{"formula": "cubic barium vanadium trisulfide", "sg": "Pm-3m", "xc": "r²SCAN-L", "remark": "doubtful: it includes the strain energy of another functional's geometry", "ΔEf [eV/atom]": -1.50}